{"compound": "gallium phosphide", "space_group": "R-3m", "method": "PBE+D3", "heat of formation [eV atom⁻¹]": -0.32, "measured": "GaP (cubic, F-43m): formation enthalpy -102.5 kJ/mol (298 K)"}